DFT results

| crystal | space group | system | theory | result |
|---|---|---|---|---|
| α-cristobalite SiO2 | P41212 | B substituting for Si, 25% B | rSCAN | total spin magnetic moment of the cell 1 Bohr magnetons; largest single-site spin moment (m_max) 0.185 Bohr magnetons |
| MgCdIn₄O₈ | #216 | - | revPBE+D3(BJ) | c44 57.82 GPa |
| Cs₂PbSnBr₆ | #123 | - | GGA-PBE | average volume per atom 42.7 Å³ per atom |
| AlGaAs₂ | #115 | (100) facet, 10.2 Å slab | DFT-LDA | ionisation energy 5.21 eV |